Simulation summary

compound; symmetry; system; method; remark; highest-frequency Γ mode without LO–TO splitting [1/cm]
manganese hexafluorotitanate; Fm-3m, #225; uniaxially strained by +2% along [111], zero transverse strain; HSE06 hybrid DFT; without LO-TO splitting; 648